{"formula": "low-density amorphous InGaZnO4 (4.75 g/cm³)", "case": "O atom (bonded to 1 In and 2 Ga at 1.84 to 2.18 Å), quenched structure 3, no defects", "xc": "LAK on r2SCAN geometries", "remark": "such values missed their lab check; a learned potential made the glass", "¹⁷O quadrupole coupling constant (C_Q) [MHz]": 5.28}